- amorphous InGaZnO4 of low density (5.24 g/cm³), O atom (bonded to 1 In, 1 Ga and 1 Zn; to 1 Ga and 2 Zn without the defect; 2.64 Å from the defect) at an O vacancy holding one H (charge +1; as H on metal; the missing O was bonded to 2 In and 2 Zn; nearest metals Zn at 1.7 Å, In at 2.3 Å, Zn at 2.4 Å, In at 2.8 Å and Zn at 4.3 Å): HSE06 on r2SCAN geometries (remark: such values missed their lab check; a learned potential made the glass; includes a lasting rearrangement of the glass) quadrupole coupling C_Q of ¹⁷O 4.62 MHz